DFT results

When orthorhombic GdLa₃O₄Cl₄ [No. 25] is calculated with DFT-HSE06, the computed band-gap energy is 5.8 eV.
When tetragonal calcium iron phosphide (CaFeP) [No. 129] is calculated with r2SCAN+rVV10, the real relative permittivity (n² − k²) at 633 nm is 8.8 and the imaginary part of the dielectric function at 633 nm is 15.
We ran r2SCAN + SOC on RbAgYF5 [C2/c] and found that its VB spin splitting is 0.00 meV, its spin-splitting coefficient αVB is 0.00 eV Å, its conduction band spin-splitting energy is 0.00 meV and its spin-splitting coefficient αCB is 0.00 eV Å.
When monoclinic C₁₁H₁₄O₂S [No. 4] is calculated with r2SCAN+rVV10, the me* is 1.90 m₀.